At the HSE06 hybrid DFT level, an interstitial tantalum atom in hexagonal MoTe2 (remark: a lower state may be missing; not converged with the cell's size; this method missed its lab check on levels) shows a zero-phonon line (ZPL) for hole capture at q = -1 of 0.69 eV, a dFC (hole capture, initial charge state -1) of 0.06 eV, a PL peak position for radiative hole capture by the -1 charge state of 0.64 eV and a luminescence band width at 300 K for capture of a hole by the defect with charge -1 of 0.13 eV. According to DD-RSH-CAM, an interstitial palladium atom in zinc-blende BP (remark: a lower state may be missing; this method missed its lab check on levels) has a zero-phonon transition energy for electron capture by the q = +1 defect of 1.75 eV. According to DD-RSH-CAM, bismuth at the cadmium position in zinc-blende CdS has a zero-phonon transition energy for electron capture by the q = +2 defect of 2.32 eV, a Franck-Condon shift dFC for capture of an electron by a center of charge +2 of 0.43 eV, a ⟨ħω⟩ (e⁻ capture, initial q = +2) of 35 meV, a S (Huang–Rhys, lower bound) for e⁻ capture at q = +2 of 12.3, a classical electron capture barrier for charge state +2 of 2.07 eV and a photoluminescence peak energy for radiative recombination of a conduction-band electron with the defect in charge state +2 of 1.89 eV. At the r2SCAN with HSE06 band edges level, an interstitial tungsten atom in Al8SbAs7 in F-43m, No. 216 (chemically ordered alloy) (remark: a lower state may be missing) shows a zero-phonon line (ZPL) for hole capture at q = 0 of 1.06 eV, a dFC (hole capture, initial charge state 0) of 0.15 eV, an average phonon energy for hole capture in charge state 0 of 38 meV, a lower bound on the HR factor for hole capture at charge 0 of 4.1, a classical activation barrier to radiationless hole capture at a centre of charge 0 of 1.32 eV and a luminescence band width at 300 K for capture of a hole by the defect with charge 0 of 0.23 eV. At the HSE06 hybrid DFT level, an interstitial ruthenium atom in luzonite Ga3AlAs4 in P-43m, No. 215 (chemically ordered alloy) (remark: a lower state may be missing; this method missed its lab check on levels) shows a zero-phonon transition energy for electron capture by the q = +1 defect of 0.97 eV, a Franck-Condon shift dFC for capture of an electron by a center of charge +1 of 0.18 eV, a ⟨ħω⟩ (e⁻ capture, initial q = +1) of 24 meV, a S (Huang–Rhys, lower bound) for e⁻ capture at q = +1 of 7.7, a classical electron capture barrier for charge state +1 of 0.86 eV and a photoluminescence peak energy for radiative recombination of a conduction-band electron with the defect in charge state +1 of 0.79 eV. According to DD-RSH-CAM, niobium at the aluminum position in In3AlAs4 in P-43m, No. 215 (chemically ordered alloy) has a zero-phonon transition energy for electron capture by the q = +1 defect of 0.67 eV, a Franck-Condon shift dFC for capture of an electron by a center of charge +1 of 0.11 eV, a ⟨ħω⟩ (e⁻ capture, initial q = +1) of 25 meV, a S (Huang–Rhys, lower bound) for e⁻ capture at q = +1 of 4.6, a classical electron capture barrier for charge state +1 of 0.67 eV and a photoluminescence peak energy for radiative recombination of a conduction-band electron with the defect in charge state +1 of 0.55 eV. According to HSE06 hybrid DFT, Pd on Zn's site in zinc-blende ZnS in F-43m has a zero-phonon transition energy for electron capture by the q = 0 defect of 1.72 eV, a Franck-Condon shift dFC for capture of an electron by a center of charge 0 of 0.32 eV, a ⟨ħω⟩ (e⁻ capture, initial q = 0) of 31 meV, a S (Huang–Rhys, lower bound) for e⁻ capture at q = 0 of 10.5, a classical electron capture barrier for charge state 0 of 1.51 eV and a photoluminescence peak energy for radiative recombination of a conduction-band electron with the defect in charge state 0 of 1.40 eV. At the DD-RSH-CAM level, carbon at the indium position in InAlP2 in P-4m2, No. 115 (remark: a charge may not be stable; this method missed its lab check on levels) shows a zero-phonon line (ZPL) for hole capture at q = 0 of 1.45 eV, a dFC (hole capture, initial charge state 0) of 0.92 eV, an average phonon energy for hole capture in charge state 0 of 16 meV, a lower bound on the HR factor for hole capture at charge 0 of 58.0, a classical activation barrier to radiationless hole capture at a centre of charge 0 of 0.08 eV and a PL peak position for radiative hole capture by the 0 charge state of 0.53 eV. At the HSE06 hybrid DFT level, iridium at the magnesium position in MgZn3Se4 in P-43m, No. 215 (chemically ordered alloy) shows a zero-phonon transition energy for electron capture by the q = +1 defect of 1.78 eV, a Franck-Condon shift dFC for capture of an electron by a center of charge +1 of 0.42 eV, a ⟨ħω⟩ (e⁻ capture, initial q = +1) of 22 meV, a S (Huang–Rhys, lower bound) for e⁻ capture at q = +1 of 19.0, a classical electron capture barrier for charge state +1 of 1.08 eV and a photoluminescence peak energy for radiative recombination of a conduction-band electron with the defect in charge state +1 of 1.36 eV. According to r2SCAN with HSE06 band edges, arsenic at the selenium position in MgZn7Se8 in F-43m, No. 216 (site 16e of an ordered alloy, 4 Zn neighbours, ⟨d⟩ = 2.47 Å) (remark: this method missed its lab check on levels) has a zero-phonon transition energy for electron capture by the q = 0 defect of 1.75 eV, a Franck-Condon shift dFC for capture of an electron by a center of charge 0 of 0.24 eV, a ⟨ħω⟩ (e⁻ capture, initial q = 0) of 25 meV, a S (Huang–Rhys, lower bound) for e⁻ capture at q = 0 of 9.7, a classical electron capture barrier for charge state 0 of 2.35 eV and a PL band width W(300 K) for electron capture by the 0 state of 0.27 eV. At the HSE06 hybrid DFT level, an interstitial platinum atom in Pb2ZrTiO6 in R3m, No. 160 (remark: a lower state may be missing; a charge may not be stable; this method missed its lab check on levels) shows a zero-phonon transition energy for electron capture by the q = +3 defect of 2.78 eV, a Franck-Condon shift dFC for capture of an electron by a center of charge +3 of 0.60 eV, a ⟨ħω⟩ (e⁻ capture, initial q = +3) of 44 meV, a classical electron capture barrier for charge state +3 of 2.00 eV, a photoluminescence peak energy for radiative recombination of a conduction-band electron with the defect in charge state +3 of 2.19 eV and a PL band width W(300 K) for electron capture by the +3 state of 0.46 eV. At the r2SCAN with HSE06 band edges level, platinum at the tin position in ordered inverse spinel Zn2SnO4 in P4122, No. 91 (remark: the carriers may be the host's own; a charge may not be stable) shows a zero-phonon transition energy for electron capture by the q = +1 defect of 2.19 eV, a Franck-Condon shift dFC for capture of an electron by a center of charge +1 of 0.47 eV, a ⟨ħω⟩ (e⁻ capture, initial q = +1) of 63 meV, a S (Huang–Rhys, lower bound) for e⁻ capture at q = +1 of 7.5, a classical electron capture barrier for charge state +1 of 1.57 eV and a PL band width W(300 K) for electron capture by the +1 state of 0.44 eV.